First-principles data

When a Cl atom (bonded to Zr; one of 2 alike) of intact adsorbed ZrCl4 on (001) facet of monoclinic-phase HfO<sub>2</sub>, fluorinated to 7.6 bridging F per nm² (adsorbed at an areal density of 0.95/nm²) is calculated with r2SCAN ΔSCF on r2SCAN+rVV10 geometries (remark: not checked against measurements; one of several forms of this termination; the surface is metastable, as it has a lower form), the ΔBE(Cl 2p3/2) vs. Cl bonded to Zr in ZrCl<sub>4</sub>(g) is -1.76 eV, the Cl 2p3/2 binding-energy shift excluding final-state relaxation, relative to Cl bound to Zr in gaseous ZrCl<sub>4</sub> is -0.76 eV and the electronic relaxation part of the chlorine 2p3/2 XPS shift, referenced to Cl attached to Zr in ZrCl<sub>4</sub> vapour is -1.00 eV.
When a Cl atom (bonded to Si of the surface; one of 2 alike) of reacted WCl5 (split into Cl3W (on Si) and 2 × Cl (on Si)) on pristine p(2×2)-reconstructed Si(100) with buckled dimers (adsorbed at an areal density of 0.85/nm²) is calculated with r2SCAN ΔSCF on r2SCAN+rVV10 geometries (remark: not checked against measurements; other products may be lower), the ΔBE(Cl 2p3/2) vs. Cl bonded to H in HCl(g) is -3.33 eV, the Cl 2p3/2 binding-energy shift excluding final-state relaxation, relative to Cl bound to H in gaseous HCl is -0.10 eV and the electronic relaxation part of the chlorine 2p3/2 XPS shift, referenced to Cl attached to H in HCl vapour is -3.23 eV.
When a Cl atom (in Cl5H5HfN3Si2; bonded to Si; Cl-Si 2.04 Å; one of 4 alike) of the adsorbed product of the step Hf-N-H* + Si2Cl6 → Hf-N-Si(SiCl3)Cl2* + HCl (earlier: HfCl4 binds at N-H and loses Cl as HCl, then NH3 replaces the grafted group's Cl with NH2, releasing HCl (three times); SiCl3 = trichlorosilyl) on (0001) face of beta-Si<sub>3</sub>N<sub>4</sub> bearing 6.0 NH<sub>2</sub> and 6.0 NH species per square nanometre (adsorbed at an areal density of 0.67/nm²) is calculated with r2SCAN ΔSCF on r2SCAN+rVV10 geometries (remark: not checked against measurements; the product may have lower forms), the ΔBE(Cl 2p3/2) vs. Cl bonded to Si in Si<sub>2</sub>Cl<sub>6</sub>(g) is -3.09 eV, the Cl 2p3/2 binding-energy shift excluding final-state relaxation, relative to Cl bound to Si in gaseous Si<sub>2</sub>Cl<sub>6</sub> is -2.25 eV and the electronic relaxation part of the chlorine 2p3/2 XPS shift, referenced to Cl attached to Si in Si<sub>2</sub>Cl<sub>6</sub> vapour is -0.84 eV.
When a Cl atom (in Cl3Hf; bonded to Hf; Cl-Hf 2.33 Å; one of 2 alike) of the adsorbed product of the step HfCl4 → HfCl3* + Cl* on clean InAs(110) (adsorbed at an areal density of 0.64/nm²) is calculated with HSE06 ΔSCF on r2SCAN+rVV10 geometries (remark: not checked against measurements; the product may have lower forms), the ΔBE(Cl 2p3/2) vs. Cl bonded to Hf in HfCl<sub>4</sub>(g) is -1.50 eV.
When a Cl atom (bonded to In, and to Al of the surface; one of 3 alike) of intact adsorbed InCl3 on pristine (0001) facet of α-phase Al<sub>2</sub>O<sub>3</sub> (adsorbed at an areal density of 0.73/nm²) is calculated with PBEsol ΔSCF on r2SCAN+rVV10 geometries (remark: not checked against measurements), the ΔBE(Cl 2p3/2) vs. Cl bonded to In in InCl<sub>3</sub>(g) is -0.75 eV.
We ran PBEsol ΔSCF on r2SCAN+rVV10 geometries on a Cl atom (bonded to Mo; Cl-Mo 2.32 Å) of intact adsorbed MoO2Cl2 on GaN(10-10) with one NH<sub>2</sub> on each surface Ga atom and one H on each surface N atom (adsorbed at an areal density of 1.01/nm²) (remark: not checked against measurements) and found that its ΔBE(Cl 2p3/2) vs. Cl bonded to Mo in MoO<sub>2</sub>Cl<sub>2</sub>(g) is -3.92 eV.
We ran PBEsol ΔSCF on r2SCAN+rVV10 geometries on a Cl atom (bonded to W, and to Al of the surface; Cl-W 2.72 Å, Cl-surface Al 2.27 Å) of intact adsorbed WOCl4 on bare NiAl(110) (coverage 1.08 per nm²) (remark: not checked against measurements; partly dissociated, with a bond stretched by over 18%) and found that its Cl 2p3/2 BE shift (after adding the work function of the surface without adsorbates, reference: Cl attached to W in WOCl<sub>4</sub> vapor) is -2.77 eV.
We ran r2SCAN ΔSCF on r2SCAN+rVV10 geometries on a Cl atom (bonded to 3 Pt of the surface) of the adsorbed product of the step TiCl4 → TiCl3* + Cl* on pristine Pt(111) (adsorbed at an areal density of 0.94/nm²) (remark: not checked against measurements; the program warned about the relaxation's electronic state; the product may have lower forms) and found that its Cl 2p3/2 BE shift (after adding the work function of the surface without adsorbates, reference: Cl attached to Ti in TiCl<sub>4</sub> vapor) is -1.83 eV, its Cl 2p3/2 BE shift, initial-state part (adsorbate-free surface WF added, reference: Cl bonded to Ti in gas-phase TiCl<sub>4</sub>) is 1.38 eV and its Cl 2p3/2 BE shift due to final-state effects, referenced to Cl bound to Ti in TiCl<sub>4</sub> vapor (WF of the adsorbate-free surface added to the BE) is -3.21 eV.
We ran PBEsol ΔSCF on r2SCAN+rVV10 geometries on a Cl atom (bonded to 2 Ga of the surface) of reacted SiHCl3 (split into Cl2HSi (on Ga and O) and Cl (on Ga)) on bare β-Ga<sub>2</sub>O<sub>3</sub> (010) surface (adsorbed at an areal density of 0.73/nm²) (remark: not checked against measurements; the surface is metastable, as it has a lower form; other products may be lower) and found that its ΔBE(Cl 2p3/2) vs. Cl bonded to Si in SiHCl<sub>3</sub>(g) is -1.14 eV.
When a Cl atom (bonded to 3 Rh of the surface) of the adsorbed product of the step MoOCl4 → MoOCl3* + Cl* on pristine Rh(111) (adsorbed at an areal density of 1.01/nm²) is calculated with PBEsol ΔSCF on r2SCAN+rVV10 geometries (remark: not checked against measurements; the product may have lower forms), the Cl 2p3/2 BE shift (after adding the work function of the surface without adsorbates, reference: Cl attached to Mo in MoOCl<sub>4</sub> vapor) is -1.88 eV.
We ran RPBE ΔSCF on r2SCAN+rVV10 geometries on a Cl atom (bonded to W; Cl-W 2.35 Å) of intact adsorbed WCl6 on pristine Ir(111) (adsorbed at an areal density of 0.98/nm²) (remark: not checked against measurements; at best metastable, as a reacted form is lower; a charge-transfer final state, so the main line may lie higher) and found that its Cl 2p3/2 BE shift (after adding the work function of the surface without adsorbates, reference: Cl attached to W in WCl<sub>6</sub> vapor) is -2.75 eV.
We ran HSE06 ΔSCF on r2SCAN+rVV10 geometries on a Cl atom (bonded to Ti, and to Ge of the surface) of intact adsorbed TiCl4 on bare Ge(100), with buckled dimers (p(2×2)) (coverage 0.78 per nm²) (remark: not checked against measurements) and found that its ΔBE(Cl 2p3/2) vs. Cl bonded to Ti in TiCl<sub>4</sub>(g) is -2.29 eV.
We ran PBEsol ΔSCF on r2SCAN+rVV10 geometries on a Cl atom (in Cl2HSi; bonded to Si; one of 2 alike) of reacted SiHCl3 (split into Cl2HSi (on P) and Cl (on In)) on clean InP(110) (adsorbed at an areal density of 0.68/nm²) (remark: not checked against measurements; other products may be lower) and found that its ΔBE(Cl 2p3/2) vs. Cl bonded to Si in SiHCl<sub>3</sub>(g) is -1.65 eV.
When a Cl atom (bonded to Hf; accepting 2 H bonds from N; one of 4 alike) of intact adsorbed HfCl4 on TiN(111), with a full layer of NH in the places of the next N (coverage 1.08 per nm²) is calculated with PBEsol ΔSCF on r2SCAN+rVV10 geometries (remark: not checked against measurements; an idealized termination), the Cl 2p3/2 BE shift (after adding the work function of the surface without adsorbates, reference: Cl attached to Hf in HfCl<sub>4</sub> vapor) is -5.52 eV.
We ran r2SCAN ΔSCF on r2SCAN+rVV10 geometries on a Cl atom (in ClF2; bonded to 2 F, and to O of the surface) of reacted ClF3 (split into ClF2 (on O) and F (on Ti)) on bare anatase TiO2(101) (coverage 0.86 per nm²) (remark: not checked against measurements; other products may be lower; less sure, as electrons probably drifted into a level that the hole pulls down) and found that its shift in Cl 2p3/2 core ionisation energy relative to chlorine attached to 3 F in ClF<sub>3</sub> gas is -3.13 eV and its final-state term of ΔBE(Cl 2p3/2) vs. gas-phase ClF<sub>3</sub> (reference Cl bonded to 3 F) is -2.64 eV.
We ran PBEsol ΔSCF on r2SCAN+rVV10 geometries on a Cl atom (in Cl4W; bonded to W, and to 2 Co of the surface; Cl-W 2.40 Å, Cl-surface Co 2.53 to 2.61 Å) of reacted WCl6 (split into Cl4W (on Co) and 2 × Cl (on Co)) on pristine Co(0001) (adsorbed at an areal density of 1.19/nm²) (remark: not checked against measurements; other products may be lower) and found that its Cl 2p3/2 BE shift (after adding the work function of the surface without adsorbates, reference: Cl attached to W in WCl<sub>6</sub> vapor) is -1.67 eV.